Computed values

NbRhTe5 in Cmcm by r²SCAN+rVV10 → CIELAB lightness L* 71, colour parameter a* 0.00, CIE b* -1, chroma in the CIE L*a*b* colour space 1
Y3Mg2Zn in P4/mmm by r2SCAN → CIELAB lightness L* 78, colour parameter a* 0.00, CIE b* 3, chroma in the CIE L*a*b* colour space 3
NiPd in Cmcm by r2SCAN → CIELAB lightness L* 85, colour parameter a* 0.00, CIE b* 2, chroma in the CIE L*a*b* colour space 2
Y2SiAs in Cmcm by r2SCAN → CIELAB lightness L* 67, colour parameter a* -3, CIE b* -4, chroma in the CIE L*a*b* colour space 6
Hf6CN in P-31c by r2SCAN → CIELAB lightness L* 76, colour parameter a* -3, CIE b* 1, chroma in the CIE L*a*b* colour space 3
Sc4AgAu2Ga in R-3m by r2SCAN → CIELAB lightness L* 69, colour parameter a* 3, CIE b* -2, chroma in the CIE L*a*b* colour space 4
BaAuSi in P-6m2 by r2SCAN → CIELAB lightness L* 82, colour parameter a* -9, CIE b* 14, chroma in the CIE L*a*b* colour space 16
V2IrPd in P4/mmm by r2SCAN → CIELAB lightness L* 83, colour parameter a* 3, CIE b* 3, chroma in the CIE L*a*b* colour space 4
Hf4CoCu in P4/mmm by r2SCAN → CIELAB lightness L* 78, colour parameter a* 1, CIE b* 1, chroma in the CIE L*a*b* colour space 1
Zr3Rh7Si4 in C2/m by r2SCAN → CIELAB lightness L* 78, colour parameter a* 0.00, CIE b* 1, chroma in the CIE L*a*b* colour space 1
UAsS in P4/nmm by r2SCAN → CIELAB lightness L* 67, colour parameter a* 11, CIE b* 6, chroma in the CIE L*a*b* colour space 12
Ta5Ge3 in I4/mcm by r2SCAN → CIELAB lightness L* 78, colour parameter a* 1, CIE b* 3, chroma in the CIE L*a*b* colour space 3
SrNiIn5 in P4/mmm by r2SCAN → CIELAB lightness L* 87, colour parameter a* -1, CIE b* 1, chroma in the CIE L*a*b* colour space 1
CrNi5Sb in P4/mmm by r2SCAN → CIELAB lightness L* 85, colour parameter a* 0.00, CIE b* 4, chroma in the CIE L*a*b* colour space 4
Ag2CuSb in P4/mmm by r2SCAN → CIELAB lightness L* 78, colour parameter a* -2, CIE b* -5, chroma in the CIE L*a*b* colour space 5
SrCo2Ga in R-3m by r2SCAN → CIELAB lightness L* 74, colour parameter a* 3, CIE b* 1, chroma in the CIE L*a*b* colour space 3
Ni3Cu2 in R-3m by r2SCAN → CIELAB lightness L* 86, colour parameter a* 1, CIE b* 3, chroma in the CIE L*a*b* colour space 3
Ag7Au2In2 in C2/m by r2SCAN → CIELAB lightness L* 93, colour parameter a* -1, CIE b* 7, chroma in the CIE L*a*b* colour space 7
NiMn2O6 in P-31m by r²SCAN+U → CIELAB lightness L* 53, colour parameter a* -5, CIE b* -7, chroma in the CIE L*a*b* colour space 9
ScHf2NiIr2Al3 in Amm2 by r2SCAN → CIELAB lightness L* 76, colour parameter a* -1, CIE b* -3, chroma in the CIE L*a*b* colour space 3
La2SiP4 in P21/m by r2SCAN → CIELAB lightness L* 64, colour parameter a* 1, CIE b* -5, chroma in the CIE L*a*b* colour space 6
CeAcVN4 in Cmcm by r2SCAN → CIELAB lightness L* 67, colour parameter a* 3, CIE b* -1, chroma in the CIE L*a*b* colour space 3
LuRh4B4 in I41/acd by r2SCAN → CIELAB lightness L* 78, colour parameter a* -1, CIE b* 0.00, chroma in the CIE L*a*b* colour space 1
CaGa4Al in P6/mmm by r2SCAN → CIELAB lightness L* 89, colour parameter a* 1, CIE b* -4, chroma in the CIE L*a*b* colour space 4
La2SeCl2 in R-3m by r²SCAN+rVV10 → CIELAB lightness L* 62, colour parameter a* 3, CIE b* 7, chroma in the CIE L*a*b* colour space 8
LaCuPb in P63/mmc by r2SCAN → CIELAB lightness L* 72, colour parameter a* -1, CIE b* 2, chroma in the CIE L*a*b* colour space 3
CaLaCuGe3 in Fmmm by r2SCAN → CIELAB lightness L* 74, colour parameter a* -1, CIE b* 0.00, chroma in the CIE L*a*b* colour space 1
Sc8Rh in I4/mmm by r2SCAN → CIELAB lightness L* 75, colour parameter a* 3, CIE b* 12, chroma in the CIE L*a*b* colour space 12
Y2CoCu in Amm2 by r2SCAN → CIELAB lightness L* 80, colour parameter a* -2, CIE b* 3, chroma in the CIE L*a*b* colour space 4
Mn4CoIrSi2 in P-4m2 by r2SCAN → CIELAB lightness L* 76, colour parameter a* -1, CIE b* -1, chroma in the CIE L*a*b* colour space 1
NiPd2Zn4 in I4/mmm by r2SCAN → CIELAB lightness L* 84, colour parameter a* -2, CIE b* 13, chroma in the CIE L*a*b* colour space 13
VMnRu2 in P4/mmm by r2SCAN → CIELAB lightness L* 85, colour parameter a* 0.00, CIE b* 1, chroma in the CIE L*a*b* colour space 1